TlAlO2 (space group Fd-3m, cubic)
functional: PBE
formation energy: -2.06 eV per atom

Mn4FeGe3 (space group P-31m, trigonal)
functional: PBE
formation energy: -0.08 eV per atom

FeO (space group I41/acd, tetragonal)
functional: r²SCAN+U
net magnetic moment: 0.00 μB per atom

Cs3CoNbO5 (space group P21/m, monoclinic)
functional: r²SCAN+U
volume: 24.6 Å³ per atom

LiLuC (space group P4/nmm)
functional: r2SCAN
density: 8.43 g/cm³
cohesive energy: 4.65 eV/atom
states at Fermi level: 0.068 per eV per atom

SnBr2 (space group Pmn21)
functional: r²SCAN+rVV10
formation energy: -0.79 eV per atom
lab value: SnBr2 (Pnma): formation enthalpy -61.5 kcal/mol

SrTaS3 (space group Pma2, orthorhombic)
functional: r²SCAN+rVV10
density: 5.39 g/cm³
energy above competing phases: 90 meV/atom
cohesive energy: 5.54 eV/atom
states at Fermi level: 0.60 per eV per atom

WC-type CrC (space group P-6m2), no spin
functional: PBE
calculated band gap: 0.00 eV

KAlTiO4 (space group P-3, trigonal)
functional: r2SCAN
formation energy: -3.06 eV per atom

PrNi5 (space group P6/mmm, hexagonal)
functional: r2SCAN
remark: 4f moments left out
largest atomic moment: 0.50 μB
magnetisation: 0.26 T
size of the spin polarisation at Fermi level: 52 %
lead of parallel spins over the best other order: 25 meV per magnetic atom

Yb3TlN (space group Pm-3m, cubic)
functional: r2SCAN
volume: 22.0 Å³ per atom

Hg2Au4S3 (space group Ibam, orthorhombic)
functional: r²SCAN+rVV10
formation energy: -0.07 eV per atom

K2NaAlAs2 (space group Ibam, orthorhombic)
functional: r²SCAN+rVV10
volume: 26.6 Å³ per atom

CoSbTe (space group P213)
functional: r2SCAN
density: 8.39 g/cm³
cohesive energy: 3.32 eV/atom
lab value: CoSbTe (marcasite type, Pnnm): density 8.11 g/cm³ (298 K, X-ray density)

BaCu3O4 (space group P4/mmm, tetragonal)
functional: r2SCAN
density: 5.44 g/cm³
energy above competing phases: 23 meV/atom
cohesive energy: 4.43 eV/atom
states at Fermi level: 0.20 per eV per atom

Cs2Ag3HfF12 (space group R-3m)
functional: r2SCAN
volume: 19.2 Å³ per atom